{"formula": "CaAg9Al2", "sg": "I41/amd", "case": "(301) surface", "xc": "DFT-r2SCAN", "surface energy per unit area [J m-2]": 1.00}
{"formula": "Lu₂Se₂S", "sg": "Immm, no. 71", "xc": "r²SCAN+rVV10", "volume per atom [Å³ per atom]": 25.4}
{"formula": "Cs₃AuPb₄", "sg": "Pmmn, no. 59", "xc": "DFT-r2SCAN", "volume per atom [Å³ per atom]": 45.7}
{"formula": "Ho2GeCl2", "sg": "P-3m1", "case": "(0001) surface", "xc": "r²SCAN+rVV10", "surface energy per unit area [J m-2]": 0.11}
{"formula": "Ca₂Mg₂As₂O", "sg": "I4/mmm, no. 139", "xc": "r²SCAN+rVV10", "enthalpy of formation [eV per atom]": -1.77}
{"formula": "scheelite-type CaMoO₄", "xc": "AFQMC on cohesion (against r²SCAN)", "AFQMC correction to the cohesive energy [eV per atom]": -0.05}
{"formula": "Hf₅Co (101) surface", "sg": "Cmcm, no. 63", "case": "no spin", "xc": "DFT-r2SCAN", "E_vac − E_F [eV]": 3.78}
{"formula": "TiCuSi", "sg": "Pnma, no. 62", "xc": "r²SCAN+DMFT at 600 K with a fixed double counting, paramagnetic", "charge gap of the paramagnetic DMFT solution [eV]": 0.0, "DFT+DMFT mass enhancement factor": 1.20, "Sommerfeld constant per formula unit calculated within DMFT [mJ/(mol K²)]": 4.4, "maximum root-mean-square z component of the instantaneous local moment in DMFT [Bohr magnetons]": 1.62, "largest long-time local moment (z component, paramagnetic DMFT) [Bohr magnetons]": 0.20}
{"formula": "K₅AgI₄", "sg": "I4/m, no. 87", "xc": "DFT-r2SCAN", "ρ [g/cm^3]": 3.04, "formation energy with respect to competing phases [meV/atom]": 52, "E_coh [eV per atom]": 2.53}
{"formula": "Li₅Cu₂Fe₅O₁₂", "sg": "C2, no. 5", "xc": "DFT-HSE06", "theoretical direct gap E_g^dir [eV]": 2.84}
{"formula": "SrCa2P2", "sg": "P-3m1", "xc": "the RPA on formation and cohesion (on r²SCAN's orbitals)", "E_coh (RPA) [eV per atom]": 3.56, "random-phase-approximation (RPA) formation energy [eV per atom]": -1.29}
{"formula": "C14 ZrAl₂", "xc": "DFT-r2SCAN", "bulk modulus B_0 [GPa]": 122}
{"formula": "Al₂SbP (110) surface", "sg": "I4̄2d, no. 122", "xc": "r²SCAN+rVV10", "surface energy per unit area [J m-2]": 0.91}
{"formula": "Ca₂GeSiN₄", "sg": "I4̄2m, no. 121", "xc": "DFT-r2SCAN", "theoretical band gap E_g [eV]": 1.21}
{"formula": "Gd₂SCl₄", "sg": "C2/c, no. 15", "xc": "r²SCAN+rVV10", "remark": "the magnetic order is undecided", "net magnetic moment μ [μB per atom]": 0.00}
{"formula": "Ca2Al3Si", "sg": "P6/mmm", "xc": "DFT-r2SCAN", "modulus of rigidity (G) [GPa]": 38, "Young modulus [GPa]": 90}
{"formula": "chalcopyrite-type NaPN₂", "xc": "DFT-r2SCAN", "net magnetic moment μ [μB per atom]": 0.00}
{"formula": "Zn₄O₃S", "sg": "Pmn2₁, no. 31", "xc": "GW (G₀W₀@HSE06)", "theoretical band gap E_g [eV]": 3.42}
{"formula": "LaNiPN", "sg": "P4/nmm, no. 129", "xc": "DFT-r2SCAN", "net magnetic moment μ [μB per atom]": 0.00}
{"formula": "Na₂MgCl₄", "sg": "Pbam, no. 55", "xc": "r²SCAN+rVV10", "volume per atom [Å³ per atom]": 21.6}
{"formula": "Mg2VO3", "sg": "P-3m1", "case": "(10-12) surface", "xc": "r²SCAN+U", "E_vac − E_VBM [eV]": 2.24}
{"formula": "MgCoGa₂", "sg": "P2₁/c, no. 14", "xc": "DFT-PBEsol", "modulus of rigidity (G) [GPa]": 59, "Young modulus [GPa]": 148}
{"formula": "MoMn₂P₁₂", "sg": "C2/c, no. 15", "xc": "DFT-HSE06", "theoretical band gap E_g [eV]": 0.77}
{"formula": "ReCo₂ (311) surface", "sg": "Fd3̄m, no. 227", "xc": "DFT-r2SCAN", "surface energy per unit area [J m-2]": 2.99}